Relaxed structures from a DFT study of the etch step (*Si)(*SiH)2Si• + HBr(g) → (*Si)(*SiH)2SiBr + H(g) (the dangling bond taking Br from HBr) on Si(110), with one H on each top Si atom

They can include metastable forms, forms that only their symmetry keeps from distorting, and reference structures, such as a clean host or a free molecule. Many lattices were held, and may come from another functional. Learned potentials proposed many of the starting structures, and made any amorphous part.

A slab (1 Br, 24 H and 60 Si atoms, net moment 1 μB), relaxed in r2SCAN+rVV10 with the first 24 atoms held:
85
Lattice="11.531 0 0 0 10.8715 0 0 0 27.5" pbc="T T F"
H 0 0.874 6
H 3.844 0.874 6
H 7.687 0.874 6
H 1.922 3.203 6
H 5.766 3.203 6
H 9.609 3.203 6
H 0 6.309 6
H 3.844 6.309 6
H 7.687 6.309 6
H 1.922 8.639 6
H 5.766 8.639 6
H 9.609 8.639 6
Si 0 0 7.214
Si 3.844 0 7.214
Si 7.687 0 7.214
Si 1.922 4.077 7.214
Si 5.766 4.077 7.214
Si 9.609 4.077 7.214
Si 0 5.436 7.214
Si 3.844 5.436 7.214
Si 7.687 5.436 7.214
Si 1.922 9.513 7.214
Si 5.766 9.513 7.214
Si 9.609 9.513 7.214
Si 0 1.363 9.124
Si 3.844 1.36 9.125
Si 7.686 1.36 9.125
Si 1.923 2.718 9.127
Si 5.765 2.718 9.122
Si 9.608 2.719 9.127
Si 0 6.796 9.125
Si 3.844 6.794 9.129
Si 7.686 6.794 9.129
Si 1.922 8.153 9.126
Si 5.765 8.154 9.128
Si 9.608 8.153 9.126
Si -0.001 0.005 11.041
Si 3.843 0.001 11.044
Si 7.686 0.001 11.043
Si 1.921 4.08 11.044
Si 5.765 4.073 11.041
Si 9.608 4.08 11.043
Si -0.001 5.437 11.043
Si 3.845 5.435 11.049
Si 7.684 5.435 11.049
Si 1.919 9.517 11.04
Si 5.765 9.512 11.048
Si 9.61 9.518 11.04
Si 3.839 1.359 12.963
Si 7.69 1.36 12.961
Si 11.53 1.363 12.96
Si 1.92 2.722 12.962
Si 5.764 2.709 12.963
Si 9.608 2.722 12.962
Si 3.838 6.8 12.964
Si 7.69 6.8 12.965
Si 11.529 6.798 12.959
Si 1.916 8.159 12.956
Si 5.764 8.153 12.97
Si 9.611 8.159 12.956
Si 5.764 4.127 14.806
Si 1.917 4.086 14.874
Si 9.61 4.086 14.874
Si 3.838 5.428 14.878
Si 7.689 5.428 14.879
Si 11.529 5.431 14.869
Si 1.918 9.523 14.866
Si 5.765 9.528 14.873
Si 9.61 9.523 14.866
Si 3.839 10.864 14.871
Si 7.69 10.866 14.87
Si 11.529 10.867 14.869
H -0.001 0.869 16.082
H 3.832 0.866 16.083
H 7.7 0.869 16.08
H 1.912 3.214 16.087
H 9.615 3.214 16.087
H 3.857 6.302 16.09
H 7.67 6.302 16.09
H 11.529 6.304 16.082
H 1.916 8.648 16.079
H 9.611 8.649 16.079
H 5.765 8.659 16.09
Br 5.851 2.889 18.056
H 5.86 2.499 19.431

A slab (1 Br, 24 H and 60 Si atoms, net moment 1 μB), relaxed in r2SCAN+rVV10 with the first 24 atoms held:
85
Lattice="11.531 0 0 0 10.8715 0 0 0 27.5" pbc="T T F"
H 0 0.874 6
H 3.844 0.874 6
H 7.687 0.874 6
H 1.922 3.203 6
H 5.766 3.203 6
H 9.609 3.203 6
H 0 6.309 6
H 3.844 6.309 6
H 7.687 6.309 6
H 1.922 8.639 6
H 5.766 8.639 6
H 9.609 8.639 6
Si 0 0 7.214
Si 3.844 0 7.214
Si 7.687 0 7.214
Si 1.922 4.077 7.214
Si 5.766 4.077 7.214
Si 9.609 4.077 7.214
Si 0 5.436 7.214
Si 3.844 5.436 7.214
Si 7.687 5.436 7.214
Si 1.922 9.513 7.214
Si 5.766 9.513 7.214
Si 9.609 9.513 7.214
Si 0 1.362 9.123
Si 3.844 1.359 9.128
Si 7.687 1.36 9.127
Si 1.923 2.716 9.125
Si 5.765 2.717 9.13
Si 9.608 2.716 9.125
Si 0 6.795 9.126
Si 3.845 6.795 9.124
Si 7.686 6.795 9.124
Si 1.922 8.153 9.125
Si 5.765 8.155 9.126
Si 9.608 8.153 9.125
Si 0 0.006 11.04
Si 7.687 0.004 11.048
Si 1.923 4.072 11.042
Si 9.608 4.072 11.043
Si 0 5.426 11.038
Si 3.844 5.431 11.038
Si 7.687 5.431 11.039
Si 1.919 9.519 11.037
Si 5.765 9.519 11.04
Si 9.611 9.519 11.038
Si 3.843 0.004 11.05
Si 5.765 4.074 11.054
Si 3.841 6.81 12.937
Si 7.69 6.809 12.938
Si 1.911 8.149 12.943
Si 9.619 8.15 12.944
Si 0 1.358 12.964
Si 3.837 1.353 12.982
Si 7.693 1.353 12.979
Si 1.921 2.718 12.964
Si 5.765 2.704 12.98
Si 9.609 2.718 12.964
Si -0.001 6.782 12.952
Si 5.766 8.161 12.954
Si 5.765 4.157 14.831
Si 1.924 4.089 14.87
Si 9.606 4.087 14.872
Si -0.001 5.427 14.871
Si 3.825 5.46 14.851
Si 7.705 5.458 14.852
Si 1.911 9.496 14.856
Si 5.766 9.513 14.872
Si 9.618 9.498 14.857
Si 0 10.85 14.864
Si 3.829 10.834 14.879
Si 7.701 10.837 14.876
H 0.002 0.842 16.084
H 3.787 0.804 16.109
H 7.744 0.818 16.099
H 1.948 3.223 16.087
H 9.588 3.223 16.09
H 0 6.304 16.081
H 3.853 6.319 16.073
H 7.678 6.318 16.073
H 1.903 8.619 16.066
H 5.766 8.618 16.068
H 9.625 8.621 16.068
Br 5.766 3.03 16.788
H 5.843 10.213 21.527

A slab (1 Br, 24 H and 60 Si atoms, net moment 1 μB), relaxed in r2SCAN+rVV10 with the first 24 atoms held:
85
Lattice="11.531 0 0 0 10.8715 0 0 0 27.5" pbc="T T F"
H 0 0.874 6
H 3.844 0.874 6
H 7.687 0.874 6
H 1.922 3.203 6
H 5.766 3.203 6
H 9.609 3.203 6
H 0 6.309 6
H 3.844 6.309 6
H 7.687 6.309 6
H 1.922 8.639 6
H 5.766 8.639 6
H 9.609 8.639 6
Si 0 0 7.214
Si 3.844 0 7.214
Si 7.687 0 7.214
Si 1.922 4.077 7.214
Si 5.766 4.077 7.214
Si 9.609 4.077 7.214
Si 0 5.436 7.214
Si 3.844 5.436 7.214
Si 7.687 5.436 7.214
Si 1.922 9.513 7.214
Si 5.766 9.513 7.214
Si 9.609 9.513 7.214
Si 0 1.361 9.125
Si 3.843 1.36 9.125
Si 7.689 1.36 9.125
Si 1.922 2.719 9.127
Si 5.766 2.715 9.121
Si 9.609 2.719 9.127
Si 0 6.795 9.125
Si 3.844 6.796 9.126
Si 7.687 6.796 9.126
Si 1.921 8.153 9.126
Si 5.765 8.153 9.127
Si 9.61 8.153 9.126
Si 0 0.004 11.043
Si 3.843 -0.001 11.04
Si 7.688 -0.001 11.04
Si 1.92 4.079 11.044
Si 5.765 4.08 11.035
Si 9.61 4.079 11.044
Si 0 5.438 11.043
Si 3.842 5.436 11.047
Si 7.688 5.436 11.046
Si 1.92 9.516 11.041
Si 5.766 9.513 11.046
Si 9.611 9.515 11.04
Si 5.765 2.698 12.948
Si 0 1.36 12.964
Si 3.836 1.353 12.96
Si 7.695 1.354 12.959
Si 1.921 2.721 12.962
Si 9.61 2.721 12.961
Si 0 6.796 12.962
Si 3.841 6.808 12.955
Si 7.69 6.808 12.955
Si 1.915 8.162 12.961
Si 5.765 8.163 12.974
Si 9.616 8.161 12.961
Si 5.765 4.155 14.764
Si 1.918 4.083 14.875
Si 9.613 4.083 14.874
Si 0 5.43 14.872
Si 3.828 5.439 14.87
Si 7.702 5.438 14.871
Si 1.921 9.525 14.872
Si 5.765 9.534 14.882
Si 9.61 9.525 14.871
Si -0.001 10.866 14.874
Si 3.839 10.869 14.876
Si 7.691 10.869 14.875
H -0.001 0.869 16.084
H 3.83 0.884 16.076
H 7.7 0.885 16.075
H 1.93 3.217 16.091
H 9.601 3.216 16.09
H -0.001 6.302 16.085
H 3.867 6.301 16.088
H 7.664 6.301 16.088
H 1.92 8.648 16.081
H 9.61 8.648 16.081
H 5.766 8.658 16.092
H 5.764 3.251 16.441
Br 5.763 2.745 17.912

A slab (1 Br, 24 H and 60 Si atoms, net moment 1 μB), relaxed in r2SCAN+rVV10 with the first 24 atoms held:
85
Lattice="11.531 0 0 0 10.8715 0 0 0 27.5" pbc="T T F"
H 0 0.874 6
H 3.844 0.874 6
H 7.687 0.874 6
H 1.922 3.203 6
H 5.766 3.203 6
H 9.609 3.203 6
H 0 6.309 6
H 3.844 6.309 6
H 7.687 6.309 6
H 1.922 8.639 6
H 5.766 8.639 6
H 9.609 8.639 6
Si 0 0 7.214
Si 3.844 0 7.214
Si 7.687 0 7.214
Si 1.922 4.077 7.214
Si 5.766 4.077 7.214
Si 9.609 4.077 7.214
Si 0 5.436 7.214
Si 3.844 5.436 7.214
Si 7.687 5.436 7.214
Si 1.922 9.513 7.214
Si 5.766 9.513 7.214
Si 9.609 9.513 7.214
Si 0 1.362 9.125
Si 3.844 1.359 9.125
Si 7.688 1.359 9.125
Si 1.922 2.718 9.126
Si 5.766 2.716 9.119
Si 9.609 2.718 9.126
Si 0 6.795 9.125
Si 3.844 6.793 9.129
Si 7.687 6.793 9.129
Si 1.922 8.152 9.126
Si 5.766 8.152 9.127
Si 9.609 8.152 9.126
Si 0 0.003 11.04
Si 1.921 4.078 11.044
Si 5.765 4.074 11.036
Si 9.609 4.078 11.043
Si 0 5.436 11.043
Si 3.844 5.434 11.05
Si 7.686 5.433 11.049
Si 1.919 9.515 11.04
Si 5.765 9.509 11.048
Si 9.612 9.515 11.04
Si 3.844 10.869 11.041
Si 7.688 10.869 11.041
Si 0 1.36 12.961
Si 3.841 1.354 12.96
Si 7.691 1.354 12.959
Si 1.922 2.718 12.961
Si 5.766 2.703 12.95
Si 9.609 2.717 12.96
Si 0 6.798 12.96
Si 3.839 6.799 12.965
Si 7.692 6.799 12.965
Si 1.919 8.159 12.958
Si 5.765 8.152 12.972
Si 9.612 8.159 12.959
Si 5.765 4.128 14.786
Si 1.919 4.081 14.873
Si 9.612 4.081 14.872
Si 0 5.426 14.867
Si 3.838 5.423 14.875
Si 7.693 5.423 14.875
Si 1.922 9.523 14.869
Si 5.765 9.527 14.876
Si 9.609 9.524 14.87
Si 0 10.864 14.871
Si 3.842 10.866 14.873
Si 7.688 10.867 14.873
H 0 0.867 16.083
H 3.839 0.875 16.08
H 7.689 0.876 16.08
H 1.916 3.211 16.088
H 9.615 3.21 16.086
H 3.862 6.287 16.093
H 7.67 6.286 16.093
H 11.53 6.297 16.082
H 1.921 8.646 16.08
H 9.61 8.648 16.081
H 5.766 8.657 16.092
Br 5.709 2.976 18.098
H 5.7 2.615 19.481

A slab (1 Br, 24 H and 60 Si atoms, net moment 1 μB), relaxed in r2SCAN+rVV10 with the first 24 atoms held:
85
Lattice="11.531 0 0 0 10.8715 0 0 0 27.5" pbc="T T F"
H 0 0.874 6
H 3.844 0.874 6
H 7.687 0.874 6
H 1.922 3.203 6
H 5.766 3.203 6
H 9.609 3.203 6
H 0 6.309 6
H 3.844 6.309 6
H 7.687 6.309 6
H 1.922 8.639 6
H 5.766 8.639 6
H 9.609 8.639 6
Si 0 0 7.214
Si 3.844 0 7.214
Si 7.687 0 7.214
Si 1.922 4.077 7.214
Si 5.766 4.077 7.214
Si 9.609 4.077 7.214
Si 0 5.436 7.214
Si 3.844 5.436 7.214
Si 7.687 5.436 7.214
Si 1.922 9.513 7.214
Si 5.766 9.513 7.214
Si 9.609 9.513 7.214
Si 0 1.361 9.125
Si 3.843 1.36 9.125
Si 7.689 1.359 9.125
Si 1.922 2.718 9.126
Si 5.766 2.715 9.12
Si 9.61 2.718 9.126
Si 0 6.795 9.125
Si 3.843 6.796 9.126
Si 7.688 6.796 9.126
Si 1.921 8.153 9.126
Si 5.765 8.153 9.126
Si 9.61 8.153 9.126
Si 0.001 0.002 11.043
Si 1.921 4.078 11.043
Si 5.765 4.079 11.033
Si 9.61 4.079 11.042
Si 0 5.437 11.043
Si 3.843 5.436 11.044
Si 7.688 5.435 11.044
Si 1.921 9.515 11.041
Si 5.766 9.512 11.045
Si 9.611 9.515 11.041
Si 3.844 10.87 11.04
Si 7.688 10.87 11.04
Si 5.767 2.708 12.949
Si 0.001 1.36 12.962
Si 3.842 1.357 12.958
Si 7.692 1.357 12.956
Si 1.922 2.718 12.96
Si 9.61 2.718 12.959
Si 0.001 6.798 12.96
Si 3.841 6.802 12.958
Si 7.691 6.802 12.958
Si 1.919 8.16 12.961
Si 5.766 8.156 12.969
Si 9.613 8.159 12.96
Si 5.766 4.133 14.788
Si 1.918 4.084 14.869
Si 9.612 4.083 14.869
Si -0.001 5.429 14.867
Si 3.837 5.428 14.87
Si 7.694 5.428 14.87
Si 1.923 9.525 14.871
Si 5.766 9.529 14.874
Si 9.609 9.525 14.871
Si 0 10.865 14.872
Si 3.844 10.869 14.87
Si 7.689 10.868 14.869
H 0 0.867 16.085
H 3.843 0.88 16.076
H 7.69 0.879 16.075
H 1.92 3.217 16.086
H 9.61 3.215 16.085
H 3.858 6.295 16.085
H 7.674 6.295 16.085
H 11.529 6.299 16.083
H 1.926 8.65 16.083
H 5.767 8.66 16.089
H 9.607 8.651 16.084
Br 5.819 2.981 18.022
H 5.832 2.623 19.407
